DFT results

We ran r²SCAN with semicore states on a Zn atom (bonded to 4 O at 1.85 to 2.15 Å) in reduced-density amorphous InGaZnO₄ (ρ = 5.24 g cm⁻³) (undefected host, quenched structure no. 4) (remark: such values missed their lab check; a learned potential made the glass) and found that its ⁶⁷Zn quadrupolar coupling constant C_Q is -34.5 MHz.